Calculations on a (10-10) film of Nb2C (about 11 Å thick, with W for the outermost Nb) with LDA yield a density of states within about 0.2 eV of the Fermi level of 0.624 states/eV per atom.

With PBEsol, we obtain for the (10-10) surface of trigonal Ti2CrN3 (titanium chromium nitride) (space group P-3m1) (10.3 Å film) a mean distance to the nearest neighbour of 1.957 Å, a distance between the film's outermost nuclei of 9.195 Å and a shortest distance between two atoms of 1.770 Å.

Experimentally, InSb (F-43m) has an ionisation energy of 4.77 eV (photothreshold). With revTPSS, we obtain for the (11-20) surface of wurtzite InSb (9.2 Å film) an ionization potential of 4.81 eV.

With LDA, we obtain for tetragonal Al2AsO8P (space group I-4) (remark: doubtful: it includes the strain energy of another functional's geometry) an energy of mixing from AlAsO4 and AlPO4 in the I-4 structure of 1.158 meV/atom.